## intermetallic NiAl₅ (P2/m, no. 10), (0 0 1) facet, 6.6 Å thick film
EAM (force field) results
specific surface energy: 1.02 J/m^2